BaF2 [P63/mmc] was studied in r²SCAN, where its formation energy equals -4.1 eV per atom. In the lab, BaF2 (fluorite type, Fm-3m) shows a formation enthalpy of -287 kcal/mol (298 K).
Within PET-OMat-S+D3(BJ) (machine-learned potential), Na2PdS2 [Immm] is found to have a formation energy of -0.9 eV per atom.
Ti2MoS4Se2 [P-6m2] was studied in optB86b-vdW (remark: doubtful: it includes the strain energy of another functional's geometry), where its formation energy equals -1.1 eV per atom.
Within r2SCAN+D3(BJ), monoclinic germanium dioxide [Cc] (remark: doubtful: it includes the strain energy of another functional's geometry) is found to have a formation energy of -1.7 eV per atom. As measured, GeO2 (phase not stated) has a formation enthalpy of -580 kJ/mol, or -2.004 eV/atom (298 K).